DFT results

Task: estimate the r²SCAN+rVV10 result for BaSrMgSbP (Cmc21) (at 600 K).
Answer: a-axis lattice thermal conductivity of a single 100 nm grain 1.7 W m-1 K-1, lattice contribution to the thermal conductivity along b within one grain of size 100 nm 0.69 W m-1 K-1 and c-axis lattice thermal conductivity of a single 100 nm grain 0.92 W m-1 K-1

Q: What does r2SCAN give for LaVO4 (I41/a) (at 600 K)?
A: The a-axis lattice thermal conductivity of a single 100 nm grain is 2.5 W m-1 K-1, the lattice contribution to the thermal conductivity along b within one grain of size 100 nm is 2.5 W m-1 K-1 and the c-axis lattice thermal conductivity of a single 100 nm grain is 2.0 W m-1 K-1.

Q: What does r2SCAN give for Ca2LuNbO6 (P21/c) (at 600 K)?
A: The a-axis lattice thermal conductivity of a single 100 nm grain is 1.7 W m-1 K-1, the lattice contribution to the thermal conductivity along b within one grain of size 100 nm is 1.6 W m-1 K-1 and the c-axis lattice thermal conductivity of a single 100 nm grain is 1.7 W m-1 K-1.

Task: estimate the r2SCAN result for mcbirneyite (copper(II) orthovanadate) (at T = 600 K).
Answer: a-axis lattice thermal conductivity of a single 100 nm grain 2.3 W m-1 K-1, lattice contribution to the thermal conductivity along b within one grain of size 100 nm 1.4 W m-1 K-1 and c-axis lattice thermal conductivity of a single 100 nm grain 2.0 W m-1 K-1